Computed values

crystal & space group & method & result \\
\hline
NiCoLa2C & P4/mmm & r2SCAN & interband ε2 (0.5 eV) 31; interband ε2 (0.75 eV) 29; interband ε2 (1 eV) 26; interband ε2 (1.25 eV) 33; interband ε2 (1.5 eV) 25; interband ε2 (2 eV) 20 \\
La3RhAg & Cmcm & r2SCAN & interband ε2 (3 eV) 11; interband ε2 (5 eV) 6.4 \\
Fe$_{3}$Co$_{3}$Ga$_{2}$ & #47 & r2SCAN & interband ε2 (3 eV) 14; interband ε2 (5 eV) 6.9 \\
BaAu$_{4}$Al$_{8}$Si & #99 & r2SCAN & interband ε2 (0.5 eV) 79; interband ε2 (0.75 eV) 63; interband ε2 (1 eV) 35; interband ε2 (1.25 eV) 20; interband ε2 (1.5 eV) 13; interband ε2 (2 eV) 9.0 \\
LaZrNi$_{2}$As$_{2}$ & #164 & r2SCAN & interband ε2 (0.5 eV) 23; interband ε2 (0.75 eV) 20; interband ε2 (1 eV) 17; interband ε2 (1.25 eV) 17; interband ε2 (1.5 eV) 13; interband ε2 (2 eV) 14 \\
Zr$_{5}$In$_{3}$S & #193 & r2SCAN & interband ε2 (0.5 eV) 54; interband ε2 (0.75 eV) 31; interband ε2 (1 eV) 24; interband ε2 (1.25 eV) 26; interband ε2 (1.5 eV) 27; interband ε2 (2 eV) 18 \\
CuInSn & F-43m & r2SCAN & interband ε2 (0.5 eV) 11; interband ε2 (0.75 eV) 13; interband ε2 (1 eV) 11; interband ε2 (1.25 eV) 23; interband ε2 (1.5 eV) 44; interband ε2 (2 eV) 34 \\
Ni2RhSi2 & C2/m & r2SCAN & interband ε2 (0.5 eV) 45; interband ε2 (0.75 eV) 34; interband ε2 (1 eV) 35; interband ε2 (1.25 eV) 25; interband ε2 (1.5 eV) 20; interband ε2 (2 eV) 18 \\
MgIr$_{2}$Si & #225 & r2SCAN & interband ε2 (3 eV) 14; interband ε2 (5 eV) 8.8 \\
Sr$_{2}$PtGa$_{3}$ & #25 & r2SCAN & interband ε2 (3 eV) 6.2; interband ε2 (5 eV) 4.4 \\
Ag3HfS4 & P-43m & r2SCAN+rVV10 & interband ε2 (3 eV) 1.1; interband ε2 (5 eV) 4.8 \\
YMgCu$_{2}$Si$_{2}$ & #164 & r2SCAN & interband ε2 (0.5 eV) 33; interband ε2 (0.75 eV) 18; interband ε2 (1 eV) 13; interband ε2 (1.25 eV) 13; interband ε2 (1.5 eV) 15; interband ε2 (2 eV) 15 \\
Co$_{3}$Al$_{4}$ & #166 & r2SCAN & interband ε2 (3 eV) 12; interband ε2 (5 eV) 14 \\
YAuZn$_{4}$ & #187 & r2SCAN & interband ε2 (3 eV) 17; interband ε2 (5 eV) 7.9 \\
Sr$_{2}$Ag$_{3}$Ga & #25 & r2SCAN & interband ε2 (0.5 eV) 59; interband ε2 (0.75 eV) 45; interband ε2 (1 eV) 32; interband ε2 (1.25 eV) 22; interband ε2 (1.5 eV) 12; interband ε2 (2 eV) 8.7 \\
MnFe & #51 & r2SCAN & interband ε2 (3 eV) 17; interband ε2 (5 eV) 7.7 \\
Hf$_{2}$RuSi$_{2}$ & #71 & r2SCAN & interband ε2 (3 eV) 10; interband ε2 (5 eV) 9.4 \\
NiIrZnGa & #216 & r2SCAN & interband ε2 (3 eV) 11; interband ε2 (5 eV) 5.9 \\
IrPdP & #129 & r2SCAN & interband ε2 (0.5 eV) 20; interband ε2 (0.75 eV) 19; interband ε2 (1 eV) 19; interband ε2 (1.25 eV) 20; interband ε2 (1.5 eV) 23; interband ε2 (2 eV) 22 \\
Ru2FrO8 & R-3m & r2SCAN & interband ε2 (0.5 eV) 0.15; interband ε2 (0.75 eV) 0.00; interband ε2 (1 eV) 0.00; interband ε2 (1.25 eV) 0.00; interband ε2 (1.5 eV) 0.00; interband ε2 (2 eV) 0.00 \\
CaNb4O6 & P4/mmm & r2SCAN & interband ε2 (0.5 eV) 6.0; interband ε2 (0.75 eV) 6.2; interband ε2 (1 eV) 6.6; interband ε2 (1.25 eV) 11; interband ε2 (1.5 eV) 11; interband ε2 (2 eV) 14 \\
La$_{2}$Au$_{3}$ZnGa$_{4}$ & #115 & r2SCAN & interband ε2 (0.5 eV) 52; interband ε2 (0.75 eV) 30; interband ε2 (1 eV) 28; interband ε2 (1.25 eV) 21; interband ε2 (1.5 eV) 20; interband ε2 (2 eV) 19 \\
Y$_{5}$NiRu$_{4}$ & #123 & r2SCAN & interband ε2 (0.5 eV) 52; interband ε2 (0.75 eV) 29; interband ε2 (1 eV) 20; interband ε2 (1.25 eV) 17; interband ε2 (1.5 eV) 14; interband ε2 (2 eV) 11 \\
La5Ir2Pt2 & Cmce & r2SCAN & interband ε2 (0.5 eV) 83; interband ε2 (0.75 eV) 67; interband ε2 (1 eV) 45; interband ε2 (1.25 eV) 31; interband ε2 (1.5 eV) 24; interband ε2 (2 eV) 18 \\